DFT results

We ran DD-PBE0 on nitrogen incorporated in place of oxygen in a low-density amorphous InGaZnO4 network (mass density 5.24 g/cm³) (in place of an O atom that was bonded to Ga at 1.81 and 1.85 Å and Zn at 2.01 Å, Fermi level at the bottom of the conduction band, with 1/2 N2 and 1/2 O2 as references) (remark: a learned potential made the glass; not checked against measurements, and a related check on crystals missed; one site in one model; may include the glass's own relaxation; includes a lasting rearrangement of the glass) and found that its formation energy in charge state -1 is 3.54 eV.